σ-Ta2Al in P42/mnm, tetragonal / AM05 / ΔH_f: -0.25 eV atom⁻¹ [experiment: formation enthalpy = -34.2 kJ/mol, or -0.118 eV/atom (298 K, Knudsen effusion mass spectrometry)]